With RPBE, we obtain for Ga_Ge (site 1 of 2) in ordered Ge1.5Si1.5N4 in C2 (1 of 6 replaced) (remark: doubtful: it includes the strain energy of another functional's geometry) a substitutional energy of 0.16 eV.